Simulation summary

formula  symmetry  method  result
Ti6IrIn  Pm-3  r2SCAN meta-GGA  N(EF) with SOC 1.15 per eV per atom
Ba3La3MgTe8  R-3m  r2SCAN+rVV10  avg. Bader vol. (Ba) 29.5 Å³; avg. Bader vol. (La) 24.2 Å³; avg. Bader vol. (Mg) 7.6 Å³; avg. Bader vol. (Te) 51.8 Å³